DFT results

Within r²SCAN, Sr₆N₃ClF₂ (P-3m1) is found to have a density of 4.40 g/cm3, a formation energy with respect to competing phases of 3 meV atom⁻¹ and a cohesive energy of the solid of 4.29 eV per atom.